Computed values

Crystal, Symmetry, System, measured, Functional, Remark, Result
nitrogen incorporated in place of oxygen in an amorphous Ga-Zn-O network (Ga-to-Zn ratio of 5 to 1), -, "at an O site originally bonded to Ga at 1.81 Å, Ga at 1.87 Å, Ga at 1.96 Å, Fermi level at the conduction band minimum, against ½N2 and ½O2", -, HISS, "a learned potential made the glass; not checked against measurements, and a related check on crystals missed; one site in one model", formation energy (charge +1) 7.16 eV; formation energy (charge -1) 2.91 eV
rearranged hydroxylated h-La2O3(0001) (OH-terminated) + 6.7 adsorbed HCl/nm², -, 1.20 nm² cell, -, r²SCAN+rVV10, "a rebuilt layer, which a real surface needn't reach", mean Bader charge before the modification (surface La bonded to 1 Cl of the added atoms) 2.13 e; mean Bader charge after the modification (surface La bonded to 1 Cl of the added atoms) 2.12 e; mean length of the intact back bonds to O before the modification (surface La bonded to 1 Cl of the added atoms) 2.497 Å; mean length of the intact back bonds to O after the modification (surface La bonded to 1 Cl of the added atoms) 2.456 Å
a-SiO2 (4.1 Si-CH3/nm²), -, "etch step (*O)3Si(CH3) + HCl(g) → (*O)2SiCl(CH3) + *OH (HCl breaking the Si-O back bond), at the Si that starts bonded to O at 1.61, O at 1.64, O at 1.66 and C at 1.84 Å, whose 1.66 Å bond breaks, 1.45 nm² cell", -, HSE06-D3(BJ)//r²SCAN+rVV10, not checked against measurements; one patch of a glass that a learned potential made; one site of one small amorphous model, "adsorption energy before reaction (negative if bound) -0.40 eV; reaction energy (from the separated reactants to the product, at the best site found) -1.23 eV"
the reaction Ti(NH)F* → TiNF* + H* on N/Ti-terminated TiN(100), -, -, -, harmonic transition-state theory on optB88-vdW//rev-vdW-DF2, "the same calculation in rev-vdW-DF2 missed its lab check on barriers; the barrier may be too low, as DFT didn't follow the whole path", "log10 of the forward rate constant in s⁻¹ (200 °C) 2.7; log10 of the forward rate constant in s⁻¹ (300 °C) 4.4; log10 of the forward rate constant in s⁻¹ (400 °C) 5.6; log10 of the backward rate constant in s⁻¹ (300 °C, per site at unit coverages) 11.7"
Ru, P6_3/mmc, "(0001)-oriented surface, unreconstructed", "Ru (hcp, P63/mmc): work function = 5.4 eV (single crystal, (0001) face)", RPBE on rescaled PBEsol geometries, not checked against measurements, work function 4.81 eV
"Si(100)-(2×1), with one H on each dimer atom", -, "etch step H2O2(g) → H2O (near the surface, with no covalent bond to it) + O (on the site's own Ge and its neighbour Si), with the surface's Ge-Si (the named bond) parted (the first reaction of H2O2 near the Ge-Si dimer bond of (*Si)2(*SiH)GeH; Ge in place of the reacting Si atom), 1.18 nm² cell", -, r²SCAN+rVV10, not checked against measurements, adsorption energy before reaction (negative if bound) -0.24 eV; reaction energy (from the separated reactants to the product) -4.69 eV
Cl solute at the Σ5(310)[001] STGB in fcc Cu, -, one solute atom per 0.81 nm², -, DFT (PBEsol), only its sign in r2SCAN was checked against measurements, Rice-Wang change in the work of separation per solute atom (negative if embrittling) (solute at its most stable site on either fracture surface) -2.90 eV
gaseous PbMe2, -, name: dimethyllead, -, r²SCAN-D4//ωB97X-D3(BJ), not checked against measurements, vertical ionization energy 7.85 eV; adiabatic ionization energy 7.56 eV; vertical electron affinity 0.67 eV; adiabatic electron affinity 0.78 eV; anion vertical detachment energy 0.78 eV
rock salt GaN with Sc on 66.7% of the cation sites, -, "stress-free, one quasi-random Sc32Ga16N48 cell", -, r²SCAN+rVV10, this method missed its lab check, energy relative to the wurtzite phase -43.1 meV per formula unit
surface reaction RhCl3* + Zn* ⟶ RhCl2* + ZnCl* on the Rh(111) slab, -, -, -, r²SCAN+rVV10//rev-vdW-DF2, the same calculation in rev-vdW-DF2 missed its lab check; the slab's lower magnetic state isn't used, activation barrier from the separately adsorbed reactants 0.05 eV
surface reaction CCHCH2CCCH2CH2CO* + O* ⟶ CCHCHCCCH2CH2CO* + OH* on the Ir(211) slab, -, -, -, rev-vdW-DF2, this method missed its lab check, activation barrier from the separately adsorbed reactants 1.32 eV
aqueous cleavage of the Si-O bond of Si(OCH3)2(CH2OC(O)(CH2CH2CH3))-OCH3 by OH⁻, -, "3 further explicit waters, etchant at 1 mol/L, associative path", -, B3LYP-D4/C-PCM, this method missed its lab check, Gibbs energy rise at 25 °C (between the two points that set ωB97M-V's barrier) 71.6 kJ/mol
α-Al2O3, R-3c, zinc in an interstitial position (Zn(i)), -, DD-RSH-CAM, -, "distance from the Zn atom to its nearest neighbour, O (charge +2) 1.97 Å; distance from the Zn atom to its nearest neighbour, O (charge 0) 2.06 Å; distance from the Zn atom to its nearest neighbour, O (charge -2) 1.96 Å; distance from the Zn atom to its nearest neighbour, O (charge -4) 1.96 Å"
the gas-phase dissociation Rh(NH2)2⁻ → Rh(NH2)⁻ + NH2, -, -, -, ωB97M-V//ωB97X-D3(BJ), not checked against measurements; a ground state's spin is unsure; spin-contaminated, dissociation energy at 0 K 3.33 eV
gas-phase dissociation InCl(OMe) → In(OMe) + Cl, -, -, -, CCSD(T)//ωB97X-D3(BJ), not checked against measurements, bond dissociation energy at 0 K 1.91 eV
one Co atom on free-standing graphene with a single C vacancy whose 3 rim atoms are replaced by N, -, -, -, r²SCAN+rVV10, this method missed its lab check, "binding energy (at its deepest site, against the free atom, positive if bound) 4.88 eV; energy relative to the free atom (at the transition state for passing through) -3.24 eV; energy relative to bulk Co (at its deepest site) 0.01 eV; energy relative to bulk Co (at the transition state for passing through) 1.65 eV; energy relative to an adatom on the pristine sheet (at its deepest site) -4.06 eV; energy relative to an adatom on the pristine sheet (at the transition state for passing through) -2.42 eV"
β-Si3N4(0001) surface with 6.0 NH2 and 6.0 NH groups per nm², -, "etch step (*N)2(*NH)SiF + HCOOH(g) → (*N)2SiF(OCHO)···*NH2 (HCOOH adding across the Si-N back bond (to *NH)), 1.50 nm² cell", -, transition-state theory on ωB97M-V//r²SCAN+rVV10 with a CCSD(T) cluster correction, r2SCAN+rVV10 missed its lab check on barriers; a lower path may exist, "log10 of the rate of crossing the barrier in s⁻¹ (from the gas at 1 Torr, per free site, 25 °C) -9.7; log10 of the rate of crossing the barrier in s⁻¹ (from the gas at 1 Torr, per free site, 250 °C) -5.5; log10 of the rate of crossing the barrier in s⁻¹ (from the gas at 1 Torr, per free site, 600 °C) -3.1; log10 of the rate constant of crossing the barrier in s⁻¹ (from the adsorbed state, 25 °C) -8.2; log10 of the rate constant of crossing the barrier in s⁻¹ (from the adsorbed state, 250 °C) 0.3; log10 of the rate constant of crossing the barrier in s⁻¹ (from the adsorbed state, 600 °C) 4.8"
monoclinic ZrO2, -, "chromium incorporated on the zirconium sublattice (CrZr), net spin 2 μB at charge 0 and 3 μB at charge -1", -, r²SCAN + one-dimensional multiphonon theory with HSE06 coupling, "such values missed their lab check badly, and real capture can be far faster", direct multiphonon capture cross-section at 300 K (electron capture at charge 0) 2.1e-21 cm²
an extra Y atom in amorphous SiO2, -, "charge 0, mean over cells' lowest sites", -, DFT (r2SCAN), not checked against measurements; a learned potential made the glass, solution energy (against bulk Y) 0.22 eV; solution energy (against a free Y atom) -3.89 eV
"H-substituted beta-Ga2O3 (C2/m, O-site fraction 1.67%, dopant concentration 9.5×10²⁰ cm⁻³)", -, "periodic array of neutral dopants, site beside 3 Ga (1 of them tetrahedral), at the undoped r2SCAN lattice, site symmetry m, no spin-orbit coupling", -, DFT (r2SCAN), "not checked against measurements; another form is close in energy, and other methods may prefer it; the Fermi level is uncertain", Fermi level above the conduction band edge 0.859 eV
"layer-ordered wurtzite AlN with Y on 8.33% of cation sites, all in every second (0001) cation layer", -, "stress-free, Al44Y4N48 cell, uniform polarization reversal through the layered hexagonal structure", -, DFT (r2SCAN), not checked against measurements, "switching barrier 263.2 meV per formula unit; energy of the reversed state relative to the start, with the dopants left in place 0.0 meV per formula unit"
Al4Ca, I4/mmm, "antisite disorder, long-range order parameter 0.00, where 1 is ordered and 0 random", -, r²SCAN on PBEsol geometries, "the lattice partly rebuilt itself on relaxing; a cell changed shape, which a film might not allow", rough share of the projected density of states at the Fermi level (on Ca) 30 %; rough share of the projected density of states at the Fermi level (on Al) 70 %
gaseous SiMe2(vinyl), -, name: dimethyl(vinyl)silicon, -, ωB97M-V//ωB97X-D3(BJ), not checked against measurements, vertical ionization energy 6.91 eV; adiabatic ionization energy 5.99 eV; vertical electron affinity 0.49 eV; adiabatic electron affinity 1.06 eV; anion vertical detachment energy 1.56 eV
hydrolysis of the Ge-H bond of Ge(SiH3)2F-H (SiGe cluster model) in water, -, "3 further explicit waters, in pure water, associative path", -, ωB97M-V/SMD//B3LYP-D4, this method missed its lab check; ωB97M-V's barriers for Ge and SiGe are far above those from measured etch rates, "Gibbs energy barrier at 25 °C (largest rise from the reactants or any minimum reached first) 135.5 kJ/mol; log10 of the Eyring rate per bond in s⁻¹ (25 °C, in pure water) -10.9"